DFT results

## CdAlGaS4 (P2), +1% uniaxial strain along [100]
DFT-PBE results
longest distance from Cd to its first shell of neighbours: 2.573 Å
mean transverse strain: -0.311 %

## Cd2SnZnO4 (Pmm2, #25), -1.5% uniaxial strain along [001]
PBE+D3(BJ) results
longest distance from Cd to its first shell of neighbours: 2.234 Å

## Sn5Cd3O8 (Cm, #8), +2.4% biaxial strain in the (001) plane
rVV10 results
longest distance from Cd to its first shell of neighbours: 2.756 Å
strain normal to the (001) plane: -4.336 %

## CdZnO2 (Pmc21, #26)
DFT-PBE results
longest distance from Cd to its first shell of neighbours: 2.254 Å